Formula & Symmetry & Case & Method & Remark & Number of unpaired electrons per defect of charge -4 \\
\hline
monoclinic ZrO$_2$ & P2$_1$/c & W$_\text{Zr}$ center & r²SCAN & the spin is unsure & 0.0 \\